First-principles data

When a neutral Ni-site vacancy (VNi) in InMg2Ni3 [P63/mmc, no. 194] (36 atoms per supercell) is calculated with DFT-HSE06, the N(E) within ~0.4 eV of E_F is 0.418 states/eV per atom.
We ran MACE-MPA-0+D3(BJ) (machine-learned potential) on the (100) facet of KCO2H [Cmcm, no. 63] (11.7 Å thin film) and found that its surface energy is 0.4 J/m2.